First-principles data

Formula & Space group & Case & Method & Remark & Result \\
\hline
Sc-Pd-Ga compound ScPd$_2$Ga & No. 225 & (110)-oriented surface, t$_{film}$ = 15.6 Å & DFT (r2SCAN) & - & average nearest-neighbour interatomic distance 2.696 angstrom; slab thickness between the outermost nuclei 13.57 angstrom; shortest interatomic distance 2.623 angstrom \\
Ba-Mg compound Ba$_8$Mg & No. 139 & (101)-oriented surface, t$_{film}$ = 9.0 Å & DFT (r2SCAN) & - & average nearest-neighbour interatomic distance 3.982 angstrom; slab thickness between the outermost nuclei 7.739 angstrom; shortest interatomic distance 3.734 angstrom \\
LaIr4Ge6 & - & (001) film, about 9 Å thick (on the ordered crystal's own axes), with Sn for the outermost Ge & DFT (PBEsol) & - & average nearest-neighbour interatomic distance 2.539 angstrom; vertical height h between the lowest and highest atoms 8.813 angstrom; distance from a substituent to the closest unsubstituted atom of the slab 2.757 angstrom \\
Nb2C & - & (010) film, about 8 Å thick, with V for the outermost Nb & DFT (PBEsol) & - & average nearest-neighbour interatomic distance 2.054 angstrom; vertical height h between the lowest and highest atoms 6.002 angstrom; distance from a substituent to the closest unsubstituted atom of the slab 1.970 angstrom \\
Ti-Mn-Ga compound TiMn$_2$Ga$_5$ & No. 139 & (100)-oriented surface, t$_{film}$ = 9.5 Å & DFT (PBEsol) & - & average nearest-neighbour interatomic distance 2.565 angstrom; slab thickness between the outermost nuclei 7.962 angstrom; shortest interatomic distance 2.484 angstrom \\
cubic Rb₂PdI₆ & #225 & (111) surface, film 12.8 angstroms in thickness & DFT (r2SCAN) & - & average nearest-neighbour interatomic distance 2.966 angstrom; slab thickness between the outermost nuclei 9.664 angstrom; shortest interatomic distance 2.704 angstrom \\
lanthanum gold gallium germanide La$_3$AuGa$_3$Ge$_2$ & No. 189 & (10$\bar{1}$0)-oriented surface, t$_{film}$ = 12.6 Å & DFT (r2SCAN) & - & average nearest-neighbour interatomic distance 2.779 angstrom; slab thickness between the outermost nuclei 11.64 angstrom; shortest interatomic distance 2.579 angstrom \\
Pd3V2S8 & P-3m1 & sheet, 2 layers & HSE06+D3 & - & average nearest-neighbour interatomic distance 2.159 angstrom; vertical height h between the lowest and highest atoms 14.88 angstrom; mean interlayer distance 6.895 angstrom \\
CoGe2 & - & (100) film, about 7 Å thick, with Pt for the outermost Co & DFT (PBEsol) & - & average nearest-neighbour interatomic distance 2.425 angstrom; vertical height h between the lowest and highest atoms 6.070 angstrom; distance from a substituent to the closest unsubstituted atom of the slab 2.464 angstrom \\
ScZnSn & Pnma & (001) surface, 12.3 Å film & DFT (r2SCAN) & - & average nearest-neighbour interatomic distance 2.760 angstrom; slab thickness between the outermost nuclei 10.92 angstrom; shortest interatomic distance 2.619 angstrom \\
La-Rh-Pt-Al compound LaRhPtAl$_2$ & No. 129 & (100)-oriented surface, t$_{film}$ = 6.5 Å & DFT (r2SCAN) & - & average nearest-neighbour interatomic distance 2.572 angstrom; slab thickness between the outermost nuclei 4.747 angstrom; shortest interatomic distance 2.380 angstrom \\
zirconium titanium selenide ZrTiSe$_4$ & No. 12 & free-standing 2D crystal, thickness of 2 layers & r2SCAN+D3(BJ) & - & average nearest-neighbour interatomic distance 2.587 angstrom; vertical height h between the lowest and highest atoms 9.257 angstrom; mean interlayer distance 6.116 angstrom \\
scandium titanium antimonide Sc$_4$TiSb$_5$ & No. 139 & (001)-oriented surface, t$_{film}$ = 14.4 Å & DFT (r2SCAN) & - & average nearest-neighbour interatomic distance 2.864 angstrom; slab thickness between the outermost nuclei 11.87 angstrom; shortest interatomic distance 2.786 angstrom \\
europium copper silicide EuCu$_2$Si$_2$ & No. 139 & (100)-oriented surface, t$_{film}$ = 4.0 Å & DFT (PBEsol) & - & average nearest-neighbour interatomic distance 2.453 angstrom; slab thickness between the outermost nuclei 2.162 angstrom; shortest interatomic distance 2.329 angstrom \\
hafnium vanadium tin selenide Hf$_2$VSnSe$_8$ & No. 10 & free-standing 2D crystal, thickness of 2 layers & r2SCAN+D3(BJ) & not the ground state & average nearest-neighbour interatomic distance 2.565 angstrom; vertical height h between the lowest and highest atoms 9.474 angstrom; mean interlayer distance 6.149 angstrom \\
ZrVSe4 & P21 & (001) surface, 13.1 Å film & DFT (PBEsol) & - & average nearest-neighbour interatomic distance 2.511 angstrom; slab thickness between the outermost nuclei 12.50 angstrom; shortest interatomic distance 2.411 angstrom \\